First-principles data

At the HSE06 level, CaPtWO6 [P312] shows a formation energy of -1.85 eV/atom.